First-principles data

compound; symmetry; functional; result
MnPtCr2O8; Cmmm, No. 65; r2SCAN+U; "O 2p orbital occupancy per atom 4.9; occupied O 2p band centre relative to EF -4.01 eV"
Ba2Mn3Bi2O2; I4/mmm, No. 139; r²SCAN; "Ba 5p orbital occupancy per atom 5.9; occupied Ba 5p band centre relative to EF -13.93 eV; Mn 3d orbital occupancy per atom 5.4; occupied Mn 3d band centre relative to EF -4.09 eV; Bi 6s orbital occupancy per atom 1.8; occupied Bi 6s band centre relative to EF -11.60 eV"
IrPdZnAl; P4mm, No. 99; r²SCAN; "Al 3p orbital occupancy per atom 2.3; occupied Al 3p band centre relative to EF -4.85 eV"
Ta3Nb4Mo2; C2/m, No. 12; r²SCAN; "Ta 5d orbital occupancy per atom 3.9; occupied Ta 5d band centre relative to EF -1.84 eV; Nb 4d orbital occupancy per atom 4.3; occupied Nb 4d band centre relative to EF -1.74 eV; Mo 4d orbital occupancy per atom 5.3; occupied Mo 4d band centre relative to EF -2.04 eV"
Tl3FeF6; P21/c, No. 14; r2SCAN+U; "F 2p orbital occupancy per atom 5.6; occupied F 2p band centre relative to the VBM -2.86 eV"
RbSc3F10; Pmma, No. 51; r²SCAN; "Rb 4p orbital occupancy per atom 6.0; occupied Rb 4p band centre relative to the VBM -6.95 eV; Sc 3d orbital occupancy per atom 1.0; occupied Sc 3d band centre relative to the VBM -2.62 eV; F 2p orbital occupancy per atom 5.6; occupied F 2p band centre relative to the VBM -1.84 eV"
YMg2Au4In; R-3m, No. 166; r²SCAN; "In 5p orbital occupancy per atom 2.8; occupied In 5p band centre relative to EF -3.63 eV"
RbInO; C2/m, No. 12; r2SCAN+rVV10; "Rb 4p orbital occupancy per atom 5.9; occupied Rb 4p band centre relative to the VBM -11.96 eV; In 5s orbital occupancy per atom 1.3; occupied In 5s band centre relative to the VBM -3.75 eV; In 5p orbital occupancy per atom 1.2; occupied In 5p band centre relative to the VBM -2.35 eV"